Calculated properties

tetragonal Ru2NiB2 [P4/mbm] | HSE06 | density of states within about 0.4 eV of the Fermi level: 0.436 states/eV per atom